First-principles data

Formula & Symmetry & Case & Theory & Remark & Result & observed \\
\hline
Al5CuMoW & P4/mmm, #123 & - & PBE & - & electronic density of states near the Fermi level (within about 0.4 eV) 0.183 states/eV per atom & - \\
InN2Sc & - & film with its surfaces parallel to the (100) planes, film thickness ~10 Å, {110}-oriented with respect to the parent cubic axes, Y in place of the outermost Sc & PBEsol & - & EA 3.22 eV & - \\
monoclinic AlGaO3(100) & - & 5.9 Å slab & HSE06@PBE & - & ionization potential 8.18 eV & - \\
Cd2ClI3 & R-3m, #166 & ultrathin sheet, 3-layer-thick film & HSE06@PBE & - & ionization potential 6.89 eV & - \\
Pb3Se2Te(010) & P2_1/m, #11 & 4.4 Å slab & HSE06 & doubtful & calculated minimum vertical band gap 2.030 eV & - \\
GaAl4PSb4 & R3m & - & MACE-MPA-0+D3(BJ) (machine-learned potential) & - & min. optical phonon freq. at Γ (imag. as negative) 36.01 1/cm & - \\
AlGa2Li3S3Se3(010) & Cm, #8 & 5.5 Å slab & PBEsol & - & ionization potential 5.03 eV & - \\
magnesium oxide & F-43m, #216 & - & r2SCAN & - & calculated Eg 4.35 eV & MgO (Fm-3m): band gap 7.8 eV (direct) \\
HfSSe & C2/m, #12 & ultrathin sheet, 2-layer-thick film & PBE+D3(BJ) & - & calculated Eg 0.66 eV & - \\
SrCaC2As4 & Pmmm & Na substituting for Sr, 1 in 4 & PBEsol & doubtful: it includes the strain energy of another functional's geometry & energy of substitution 1.68 eV & - \\
AlCoO3 & R-3, #148 & - & r2SCAN & - & calculated width of the largest electronic gap close to EF 2.149 eV; calculated electronic gap between occupied and empty levels 2.149 eV & - \\
PtSeTe & P3m1, #156 & ultrathin sheet, 4-layer-thick film & r2SCAN & doubtful & work function Φ 5.40 eV & - \\
FeB-type hafnium monosilicide(100) & Pnma, #62 & 17.2 Å slab & r²SCAN+rVV10 & - & electronic density of states near the Fermi level (within about 0.2 eV) 0.420 states/eV per atom & - \\
HfSe4Ti & P-3m1, #164 & neutral O_i, 24-atom supercell, referenced to the pure elements & SevenNet-l3i5 (machine-learned potential) & doubtful: it includes the strain energy of another functional's geometry & E_form -1.48 eV & - \\
GeRe2Si & P2_1, #4 & - & PBEsol+SOC & - & electronic density of states near the Fermi level (within about 0.2 eV) 0.716 states/eV per atom & - \\
Ge2SeSnTe2 & Cm, #8 & neutral Te_Ge (site 2 of 2), 24-site supercell & HSE06 & - & calculated electronic gap between occupied and empty levels 0.135 eV & - \\
AgLi2P & P6_3/mmc, #194 & Cd_Li, 25% Cd doping & optB88-vdW & - & electronic density of states near the Fermi level (within about 0.4 eV) 0.214 states/eV per atom & - \\
Al2GaInO6 & R3, #146 & - & PBEsol & - & static k value 13.0 & - \\
BrCuI & P-4m2, #115 & - & PBE & doubtful & electronic density of states near the Fermi level (within about 0.4 eV) 0.948 states/eV per atom & - \\
PdPt3Si4 & Pm, #6 & neutral V_Pt (site 1 of 3), 32-site supercell & WC & - & electronic density of states near the Fermi level (within about 0.4 eV) 0.256 states/eV per atom & - \\
Ga3InSb4 & P-43m, #215 & - & PBE & - & V/N 32.1 Å³/atom & - \\
Al2C4Ti3W3 & P-3m1, #164 & neutral V_Ti (6-fold site), 48-site supercell & r2SCAN & - & electronic density of states near the Fermi level (within about 0.4 eV) 0.360 states/eV per atom & - \\
Cd3SeTe2 & I-4m2, #119 & neutral V_Se, 30-site supercell & HSE06@PBE & - & calculated width of the largest electronic gap close to EF 1.776 eV; calculated electronic gap between occupied and empty levels 1.776 eV & - \\
copper(II) selenide & Pmmn, #59 & ultrathin sheet, 4-layer-thick film & PBE+D3 & - & work function Φ 4.90 eV & - \\